First-principles data

[hybrid DFT (HSE06)] Sn6S5 (space group C2/m), +1.6% uniaxial strain along [001]: density of states within about 0.4 eV of the Fermi level = 0.227 states/eV per atom
[DFT-PBEsol] Ta3NbCo8Ga4 (space group Pm-3m), spins alternating (110) planes (remark: doubtful: the cells may differ in a second way, such as a distortion that only some of them made, so their differences needn't come from the stated change): density of states within about 0.4 eV of the Fermi level = 0.883 states/eV per atom, energy relative to the ferromagnetic start = 45.56 meV per Co atom
[DFT (r2SCAN)] monoclinic Ni5Ge (space group C2/m, monoclinic): density of states within about 0.4 eV of the Fermi level = 1.034 states/eV per atom, spin polarisation near the Fermi level = -48.42 %, largest spin moment on one atom = 0.544 μB
[BLYP] tetragonal CrAu2 (space group I4/mmm, tetragonal): density of states within about 0.4 eV of the Fermi level = 0.605 states/eV per atom, largest spin moment on one atom = 3.636 μB
[DFT (LDA)] monoclinic HfSn2PtTe8 (space group P2/m, monoclinic): density of states within about 0.4 eV of the Fermi level = 0.466 states/eV per atom
[DFT-PBEsol] orthorhombic Lu2Zn3Si (space group Fmmm, orthorhombic), at the lattice parameters of Sc2Zn3Si: density of states within about 0.4 eV of the Fermi level = 0.466 states/eV per atom
[HSE06+D3(BJ)] W3TaS2Se4Te2 (space group P3m1), P3m1 order with 4% unlike pairs: density of states within about 0.4 eV of the Fermi level = 0.193 states/eV per atom
[MS-B86bl] rhombohedral RuCo2Ni2Si10 (space group R3m, rhombohedral): density of states within about 0.4 eV of the Fermi level = 0.268 states/eV per atom
[HISS] orthorhombic La2YMn4Sn4 (space group Immm, orthorhombic), under 2 GPa (remark: not the ground state): density of states within about 0.4 eV of the Fermi level = 0.449 states/eV per atom, spin polarisation near the Fermi level = -51.55 %, largest spin moment on one atom = 4.497 μB
[MS-B86bl] orthorhombic NbPd6Cu (space group Amm2, orthorhombic), under biaxial strain of +3% in the (010) plane: density of states within about 0.4 eV of the Fermi level = 0.764 states/eV per atom
[DFT (r2SCAN)] V3FeCo4 (space group I4/mmm), at 7.5 GPa (remark: doubtful): density of states within about 0.4 eV of the Fermi level = 0.908 states/eV per atom, largest spin moment on one atom = 2.291 μB
[r2SCAN-L] orthorhombic Pd3Ni4 (space group Imm2, orthorhombic), treated as non-magnetic: density of states within about 0.4 eV of the Fermi level = 2.115 states/eV per atom